First-principles data

Fe2MnAl in I4mm, dilute Si solute by r²SCAN (remark: it replaces Al; with a chemical potential of -0.63 eV for the replaced atom) → heat of solution with respect to the pure elemental solute -0.77 eV
1T-HfS₂, Sᵢ defect by r2SCAN+rVV10 with HSE06 band edges → (2+/+) level relative to the valence band maximum 0.06 eV, (2+/+) level's depth below the conduction band minimum 1.80 eV, (+/0) level relative to the valence band maximum 0.17 eV, (+/0) level's depth below the conduction band minimum 1.69 eV
Cu2CdSiTe2Se2 in Fmm2, F on Se's site by DD-RSH-CAM → (+/0) level relative to the valence band maximum 1.44 eV, (+/0) level's depth below the conduction band minimum 0.01 eV
C7H8CuIN2O in P-1, (001) surface, ending in H over H (out of CH), half a plane of C, C (out of CH), 2 H, C and H, from the bulk band edges by r2SCAN+rVV10 → EA 2.13 eV
tetragonal BeCdSn₂P₄ in I-4, (101) surface, a half layer of Cd termination above P, from the bulk band edges by r²SCAN → ionization potential 4.97 eV
orthorhombic ordered Sn₀.₅Ge₀.₅Te in Pnma, (100) surface, 2 Te termination above Sn, from the bulk band edges by HSE → ionization potential 4.72 eV
rhombohedral Sr₇Nb₆O₂₁ in R-3, (10-11) surface, O (out of SrO₂) termination above O and, on the other side, SrO₂ termination above SrO (out of SrO₂) and NbO₂ by r²SCAN → mean surface excess energy per unit area 1.32 J/m^2, average tensile surface stress (τ11 + τ22)/2 0.4 N/m
4H-SiC, Cᵢ–Fᵢ by HSE → association energy (isolated defects minus complex) for Cᵢ× + Fᵢ′ → (Cᵢ–Fᵢ)′ 0.59 eV, association energy (isolated defects minus complex) for Cᵢ′ + Fᵢ′ → (Cᵢ–Fᵢ)′′ 0.47 eV, association energy (isolated defects minus complex) for Cᵢ′′ + Fᵢ′ → (Cᵢ–Fᵢ)′′′ 0.12 eV
LaPtGa in Pnma by r²SCAN → E_form -1.12 eV/atom
CaAlTaO5 in C2/c, Mg on Al's site, in the growth that favours it most by r2SCAN with HSE06 band edges → E_form (EF at midgap) 0.80 eV
hexagonal Sc₆FeGa₂ in P-62m, (0001) surface, Sc₃Ga₂ termination above Sc₃Fe and, on the other side, Sc₃Fe termination above Sc₃Ga₂ by r²SCAN → mean surface excess energy per unit area 1.30 J/m^2, average tensile surface stress (τ11 + τ22)/2 1.0 N/m
Nb₃SeS₃ in P6₃/m, random substitutional alloy by r²SCAN → average Nb–Se bond length 2.65 angstrom, average Nb–S bond length 2.55 angstrom